W4SeTe7 (Pm), +2.4% uniaxial strain along [100]; r²SCAN+rVV10; longest Te bond length in the first coordination shell 2.763 Å; average Poisson strain -0.464 %
MgCdZnHgTe4 (#25), -1% uniaxial strain along [010]; r²SCAN; longest Te bond length in the first coordination shell 2.833 Å; average Poisson strain 0.315 %
BeZnSeTe (#25); r²SCAN; longest Te bond length in the first coordination shell 2.594 Å
W2TiS5Te (#8), +0.5% biaxial strain in the (001) plane; HSE06+D3; longest Te bond length in the first coordination shell 2.784 Å; strain component in the direction normal to (001) -0.418 %
SnSeTe (#12), -1% biaxial strain in the (100) plane; GGA-PBEsol; longest Te bond length in the first coordination shell 3.267 Å; strain component in the direction normal to (100) 1.925 %
C8H8O2Te2 (#2), -0.5% biaxial strain in the (001) plane; HSE06+D3; longest Te bond length in the first coordination shell 2.122 Å
C12H12N2Te2 (#2), at 1.5 GPa; HSE06+D3; longest Te bond length in the first coordination shell 2.108 Å; volume change -10.66 %
Ag2GeSiTe4 (#42), +1% uniaxial strain along [001]; HSE; longest Te bond length in the first coordination shell 2.928 Å
V3Te2Se4 (#8), +1% uniaxial strain along [010]; r²SCAN+D3(BJ); longest Te bond length in the first coordination shell 2.756 Å; average Poisson strain -0.315 %